compound & space group & system & method & average volume per atom [Å3/atom] \\
\hline
AgPt & P3m1 & 2 + 2 superlattice & EAM (force field) & 15.8 \\
Ta2NbVC2 & P3m1 & 1 + 1 superlattice & SevenNet-0 (machine-learned potential) & 13.5 \\
Hf2ZrCBN & Pm & 1 + 1 superlattice & PBEsol & 12.5 \\
FeRuSiP & Pm & 1 + 1 superlattice & SevenNet-l3i5 (machine-learned potential) & 12.5 \\